First-principles data

We ran AFQMC on cohesion (with the RPA's size correction) on antifluorite K2O (Fm-3m) and found that its AFQMC cohesive energy is 2.66 eV/atom and its ratio of the correlation contribution to the total cohesive energy is 57 %. Experimentally, it has a cohesive energy of 2.72 eV per atom (heats of formation). When KBeSb (P-6m2) is calculated with AFQMC on cohesion (with the RPA's size correction), the AFQMC cohesive energy is 2.75 eV/atom and the ratio of the correlation contribution to the total cohesive energy is 41 %. When BeBr4Cu2 (I-42m) is calculated with AFQMC on cohesion (with the RPA's size correction), the AFQMC cohesive energy is 3.14 eV/atom and the ratio of the correlation contribution to the total cohesive energy is 35 %. When MgO6PbTe2 (P-3m1) is calculated with AFQMC on cohesion (with the RPA's size correction), the AFQMC cohesive energy is 4.08 eV/atom and the ratio of the correlation contribution to the total cohesive energy is 55 %. We ran AFQMC on cohesion (with the RPA's size correction) on Br6NaSb (R3) and found that its AFQMC cohesive energy is 2.35 eV/atom and its ratio of the correlation contribution to the total cohesive energy is 53 %. We ran AFQMC on cohesion (with the RPA's size correction) on ClSbTe (P3m1) and found that its AFQMC cohesive energy is 2.69 eV/atom and its ratio of the correlation contribution to the total cohesive energy is 72 %. We ran AFQMC on cohesion (with the RPA's size correction) on delafossite CuGaO2 (R-3m) and found that its AFQMC cohesive energy is 4.61 eV/atom and its ratio of the correlation contribution to the total cohesive energy is 45 %. When BH4Tl (F-43m) is calculated with AFQMC on cohesion (with the RPA's size correction), the AFQMC cohesive energy is 3.03 eV/atom and the ratio of the correlation contribution to the total cohesive energy is 27 %. We ran AFQMC on cohesion (with the RPA's size correction) on AgPN2 (I-42d) and found that its AFQMC cohesive energy is 4.17 eV/atom and its ratio of the correlation contribution to the total cohesive energy is 56 %. When Al2Ca3O6 (I4/mmm) is calculated with AFQMC on cohesion (with the RPA's size correction), the AFQMC cohesive energy is 5.89 eV/atom and the ratio of the correlation contribution to the total cohesive energy is 31 %. We ran AFQMC on cohesion (with the RPA's size correction) on MgTeO4 (P2/c) and found that its AFQMC cohesive energy is 4.28 eV/atom and its ratio of the correlation contribution to the total cohesive energy is 51 %. When AsK2Rb (Fm-3m) is calculated with AFQMC on cohesion (with the RPA's size correction), the AFQMC cohesive energy is 1.76 eV/atom and the ratio of the correlation contribution to the total cohesive energy is 62 %.